{"formula": "zinc-blende SiGe", "case": "zinc replacing silicon (Zn_Si), atomically ordered alloy, net magnetization 1 μB/cell (q = -1), 0 μB/cell (q = -2)", "xc": "HSE06 + one-dimensional multiphonon theory", "remark": "from an extrapolated curve; other routes probably dominate; such values missed their lab check badly, and real capture can be far faster", "σp (direct multiphonon, 300 K, q = -2) [cm²]": 5.9e-19, "σp (direct multiphonon, 150 K, q = -2) [cm²]": 3e-20, "σp (direct multiphonon, 450 K, q = -2) [cm²]": 5.3e-18, "hole trapping coefficient at 300 K via direct multiphonon emission, trap charge state -2 prior to capture [cm³/s]": 1e-11, "Ea(σp) near 300 K, q = -2 before capture [eV]": 0.13}
{"formula": "reaction of the silicon oxynitride model cluster Si(NH2)3-OSiH3 with H3PO4 and H3O⁺ in water to break the Si–O bond", "case": "3 additional explicit water molecules, 1 M preassociated etchant, associative pathway", "xc": "PBE0-D3(BJ)/SMD//B3LYP-D4", "remark": "this method missed its lab check; the change with temperature is unreliable; probably overstates the barrier, as another protonated group would leave first", "log10 of the per-bond transition state theory rate in s⁻¹ at 80 °C with 1 M preformed etchant complex": 2.2, "log10 of the per-bond transition state theory rate in s⁻¹ at 160 °C with 1 M preformed etchant complex": 4.1}
{"formula": "reaction Al(N(CH3)2)(C2H5)* → Al(N(CH3)2)* + C2H5* on Al-terminated D023-ZrAl3(110)", "xc": "RPBE//rev-vdW-DF2", "activation energy from the adsorbed reactant [eV]": 0.74}
{"formula": "B penetration into Ti5Si3(0001) (Si/Ti termination)", "case": "2.1 B/nm², most stable site at depth ≤ 2.15 Å → most stable site at 2.15–4.3 Å depth", "xc": "r²SCAN+rVV10 on rescaled rev-vdW-DF2 geometries", "remark": "not checked against measurements; the slab may have a lower magnetic state", "energy barrier for the entire pathway, neglecting zero-point vibrational energy [eV]": 3.65}
{"formula": "dinickel silicide", "sg": "Pnma", "case": "migration of the boron interstitial, at the highest-energy transition state for diffusion along [010], B coordinated by 4 Ni and 2 Si", "xc": "r2SCAN", "lower vibrational energy ħω of B perpendicular to the migration path (host atoms fixed) [meV]": 77, "higher B vibrational frequency ħω normal to the jump path in a rigid host lattice [meV]": 101}
{"formula": "zinc-blende boron phosphide", "case": "tungsten replacing boron (W_B), neutral charge state with 1 unpaired electron", "xc": "HSE06 (partly with r²SCAN force constants) + T-matrix and Boltzmann transport", "remark": "the same calculation in r2SCAN missed its lab check; leaves out scattering by the defect's spin or reorientation; rough, as it's largely extrapolated to long waves; rough, as its electronic state depends on the k-points; the force constants are rough", "lattice thermal conductivity κL (300 K, 1e21 defects/cm³) [W/m-K]": 28.1}
{"formula": "interstitial-type O defect near the interface of an orthorhombic Hf0.5Zr0.5O2(100) layer on non-crystalline SiO2", "case": "interface 1, 1.2 Å into a-SiO2, charge +2: bonded to 1 O + 1 Si, charge -2: bonded to 1 Hf + 1 Si", "xc": "HSE06", "remark": "one site in one model; not converged with the cell's size; this method missed its lab check; includes rebonding", "1D configuration coordinate offset ΔQ, charge states 0/-2 [amu^½ Å]": 20.3}
{"formula": "amorphous In-Ga-O with In:Ga = 1:5", "case": "O atom (bonded to 1 In and 2 Ga; 3.12 Å from the defect) (the lower in coupling of 2 such) at interstitial H (charge -1; as a hydroxyl; nearest metals Ga at 2.4 Å, In at 2.6 Å, Ga at 2.7 Å, Ga at 2.9 Å and Ga at 2.9 Å)", "xc": "HSE06 on r²SCAN geometries", "remark": "such values missed their lab check; a learned potential made the glass; metals trap two of the electrons, and in HSE06 such forms are almost never as stable as charge +1", "nuclear quadrupole coupling constant C_Q of ¹⁷O [MHz]": 3.12}
{"formula": "Be-doped 4H-SiC (P6₃mc, 1.56% of C sites substituted, 7.6×10²⁰ cm⁻³)", "case": "neutral dopants periodically arranged on quasi-cubic sites (4 Si neighbors, symmetry 3m), undoped lattice constants from r2SCAN, SOC omitted", "xc": "TASK on r²SCAN geometries", "remark": "not checked against measurements; another form is close in energy, and other methods may prefer it", "doping-induced conduction band edge shift (aligned at the host cores) [eV]": 0.068, "spectral weight retained by the conduction band edge [%]": 97, "Be-projected weight of the conduction-band edge [%]": 0.7, "CBM exchange splitting ΔEex (minority − majority) [eV]": 0.034}
{"formula": "F-43m GaP containing 3.9×10²⁰ cm⁻³ of Sn_Ga defects (1.56% of Ga sites)", "case": "periodic dopants in the neutral charge state, lattice vectors of the r2SCAN-relaxed undoped host", "xc": "r2SCAN", "remark": "not checked against measurements", "spin–orbit coupling (SOC) contribution to the Fermi level position above the conduction band bottom for rigid-band filling of the pure host to the same electron density [eV]": 0.000}
{"formula": "α-AlF3(01-12) with one extra AlF3 formula unit", "case": "ligand transfer F* + AlCl3 → Cl* + AlFCl2, which hands Cl to the added Al atom (originally bonded to 5 F), surface area of 1.92 nm² per cell", "xc": "rev-vdW-DF2//r²SCAN+rVV10", "remark": "r2SCAN+rVV10 missed its lab check on barriers; a higher saddle may lie on the way; a lower path may exist; the barrier may be largely the molecule's release from another site", "activation energy from the adsorbed state [eV]": 1.70, "ETS relative to the separated reactants [eV]": -0.40, "activation energy of the reverse reaction, measured from the adsorbed products [eV]": 0.83}
{"formula": "TaN", "sg": "P-62m", "case": "Bi migration by the vacancy mechanism, on Ta's site, paired with a vacancy of Ta", "xc": "r2SCAN", "remark": "this method missed its lab check; may not be converged with the cell's size", "activation energy of diffusion at a fixed vacancy concentration [eV]": 4.87}